formula, symmetry, system, method, remark, substitution energy [eV]
ZnSnPSb, "I2_12_12_1, orthorhombic", "point defect In_Sn, 1 in 8", PET-OMAD-S (machine-learned potential), -, -0.02
intermetallic Ca2Pt3CuAl4, "C222, orthorhombic", "point defect Ni_Al (site 1 of 3), 1 in 12", PET-OMat-S (machine-learned potential), -, 1.37
MgHgZn2Te4, I-4, "Li substituting for Zn (site 1 of 2), 1 in 8", r2SCAN+rVV10, doubtful, -0.07
intermetallic Ag5ZnIn, "P4/mmm, tetragonal", "point defect Si_In, 1 in 4", r2SCAN meta-GGA, -, 1.07
ordered KCaP0.5As0.5, "P4mm, tetragonal", "point defect Si_As, 1 in 4", r2SCAN meta-GGA, -, 3.24
Cd3ZnS2Te2, Pm, "As substituting for S (next to 4 Cd), 1 in 8", PET-MAD-S 1.6 (machine-learned potential), -, 1.73
NiAs-type titanium monoselenide, -, "point defect Ca_Ti, 1 in 18", HSE06 hybrid DFT, -, 0.12
HfPt3Se5Te3, "P3m1, trigonal", "point defect S_Te (site 2 of 3), 1 in 9", rVV10, -, -1.38
CrMn2Ni, P4/mmm, "W substituting for Cr, 1 in 8", SevenNet-l3i5 (machine-learned potential), doubtful: it relaxed to a cell whose proportions differ from the given one's by over 8%, 1.00
magnesium tantalum nitride MgTaN2, "I4_1/amd, tetragonal", "point defect O_N, 1 in 16", DFT (PBEsol), -, -2.08
AlB2-type niobium diboride, "P6/mmm, hexagonal", "point defect In_Nb, 1 in 8", TM, -, 5.36
akimotoite (MgSiO3), R-3, "Pd substituting for Si, 1 in 14", SCAN+rVV10, doubtful: it includes the strain energy of another functional's geometry, 7.54
MgLu2TiO6, P21/c, "Sc substituting for Ti, 1 in 4", HSE06 hybrid DFT, doubtful: the cell isn't fully relaxed, 3.02
InB2P2As, P3m1, "Sb substituting for As, 1 in 4", HSE06 hybrid DFT, -, 0.76
SrRh6Sb3As, P-6m2, "Ni substituting for Rh (11-fold site), 1 in 18", DFT (PBEsol), -, 0.68
barium scandium oxide BaSc2O4, "I4_1/amd, tetragonal", "point defect Lu_Sc, 1 in 8", DFT (PBEsol), -, -0.01